Calculated properties

crystal & symmetry & system & method & result \\
\hline
Ba$_{3}$Lu$_{2}$O$_{7}$ & I4/mmm & biaxially strained by +2% in the (110) plane, cell otherwise fixed & r2SCAN & lowest zone-centre optic mode frequency (negative when imaginary) 43.38 cm⁻¹ \\
Sc$_{4}$La$_{3}$BiO$_{12}$ & P1 & (001)-plane biaxial strain: -2% & r2SCAN & lowest zone-centre optic mode frequency (negative when imaginary) 48.04 cm⁻¹; direction-averaged optical dielectric constant 4.919; long-wavelength index of refraction (isotropic average) 2.218 \\
YPSe$_{4}$ & P$\bar{1}$ & at 1.5 GPa & rVV10 & lowest zone-centre optic mode frequency (negative when imaginary) 53.55 cm⁻¹ \\
KHClI & Pm & - & LDA & lowest zone-centre optic mode frequency (negative when imaginary) 60.23 cm⁻¹ \\